Calculated properties

Formula	Symmetry	Case	Functional	Remark	Maximum zone-center phonon frequency (no LO-TO splitting) [1/cm]
TaNb2P3	I41md	-	GGA-PBEsol	without LO-TO splitting	397
orthorhombic BaS3	Aea2, No. 41	-1.2% [010] uniaxial strain	GGA-PBEsol	without LO-TO splitting	470
trigonal TiSi3C4	P3m1, No. 156	pressure: 7.5 GPa	r²SCAN	without LO-TO splitting	908
rhombohedral Ga7P3As2Sb2	R3m, No. 160	-	GGA-PBEsol	without LO-TO splitting	361
orthorhombic Cu2SiO3	Cmc2_1, No. 36	-0.8% equibiaxial strain in (100)	rVV10	without LO-TO splitting	1112
orthorhombic Y2Sc2GaN5	Immm, No. 71	-	GGA-PBEsol	without LO-TO splitting	643
tetragonal Sn2TiO4	P4_2/mbc, No. 135	-	CHGNet 0.3.0 (machine-learned potential)	without LO-TO splitting	493
monoclinic ScBrI2	P2_1/m, No. 11	-	r²SCAN	without LO-TO splitting	256
cubic MgScCuZn	F-43m, No. 216	-	r²SCAN	without LO-TO splitting	269
orthorhombic NaGaSSe	I2_12_12_1, No. 24	-	r²SCAN	without LO-TO splitting	358
orthorhombic Ga3Al2P3Sb2	Imm2, No. 44	-2% equibiaxial strain in (001)	r²SCAN	without LO-TO splitting	428
orthorhombic Cs2Pd2PtSe4	Fmmm, No. 69	+0.75% equibiaxial strain in (010)	r²SCAN	without LO-TO splitting	237